DFT results

ZrTi₃Ta₆Si₈ [P1] by HSE12s → density of states within about 0.4 eV of the Fermi level 0.310 states/eV per atom, energy of mixing from Ti2Ta3Si4 and Zr2Ta3Si4 in the P21/c structure 3.134 meV/atom
MoMnNi₁₄ [P4/mmm], neutral Mn antisite on the Ni site (site 5 of 5), 32-atom simulation cell by r2SCAN → density of states within about 0.4 eV of the Fermi level 0.956 states/eV per atom, spin polarisation near the Fermi level -46.97 %, net spin moment of the cell 25.78 μB, largest spin moment on one atom 3.758 μB
D019 WIr3 [P63/mmc], Y substituting for W, 1 in 6 by PBEsol → density of states within about 0.4 eV of the Fermi level 0.472 states/eV per atom
C15 YbIr₂ by SCAN → density of states within about 0.4 eV of the Fermi level 0.825 states/eV per atom
Hf₃Ir₅B₂ [P4/mbm], Fe replacing Ir (4-fold site), sublattice concentration 1/20 by r2SCAN+rVV10 → density of states within about 0.4 eV of the Fermi level 0.277 states/eV per atom
HfTaNbN3 [P3m1] by SOGGA → density of states within about 0.4 eV of the Fermi level 0.273 states/eV per atom
Sr₃NbTi₂O₉ [P3̄m1] by PBEsol → density of states within about 0.4 eV of the Fermi level 0.181 states/eV per atom
V2Cr3 [I4/mmm], Zr substituting for V, 1 in 10 by HSE06 → density of states within about 0.4 eV of the Fermi level 0.614 states/eV per atom
AgTaS₃ [Cmcm], Au replacing Ag, sublattice concentration 1/6 by optB88-vdW → density of states within about 0.4 eV of the Fermi level 0.054 states/eV per atom
Ba₂Ga₃Sn₅ [P4̄m2], neutral Sn vacancy (site 3 of 4), 30-atom simulation cell by r2SCAN → density of states within about 0.4 eV of the Fermi level 0.404 states/eV per atom
Ca₂PdAu [P4/mmm] by r2SCAN → density of states within about 0.4 eV of the Fermi level 0.424 states/eV per atom
tetragonal yttrium dicarbide [I4/mmm], Nb replacing Y, sublattice concentration 1/8 by BEEF-vdW → density of states within about 0.4 eV of the Fermi level 0.285 states/eV per atom